Computed values

When a P substitutional (P_{Ge}) in germanium (at the measured lattice, charge +1, atom: Ge with 1 P at 2.42 Å and 3 Ge at 2.46 to 2.47 Å, 2.4 Å from the defect) is calculated with HSE06 ΔSCF on r2SCAN geometries (remark: such values missed their lab check; one k-point can split like atoms by about 0.3 eV), the Ge 2p core-level shift relative to the perfect crystal is 0.62 eV.